DFT results

Compound, Symmetry, Method, Result
Ra₃In₂O₆, "I4/mmm, tetragonal", r2SCAN, mean electron effective mass 0.31 m_e
BiAlO₃, "R3m, rhombohedral", r2SCAN, electron mass (in the ab plane) 0.32 m_e; electron mass (along c) 0.38 m_e